Computed values

Task: estimate the DFT (PBEsol) result for CrTi₃C₃N in Cm, No. 8.
Answer: lattice parameter a 5.175 Å, unit-cell parameter b 3.014 Å and c lattice constant 9.822 Å

Task: estimate the DFT (r2SCAN) result for RuNi₂Ga₃ in P4/mmm, No. 123.
Answer: density of states within about 0.4 eV of the Fermi energy 0.400 states/eV per atom